HSE06 predicts that chlorine in an interstitial position in MgZnO₂ (Pmc2₁) (chemically ordered alloy) (remark: the guest may have taken a host atom's site) has a Cl–Zn nearest-neighbour bond length for charge +1 of 2.36 Å and a Cl–Zn nearest-neighbour bond length for charge -1 of 2.33 Å.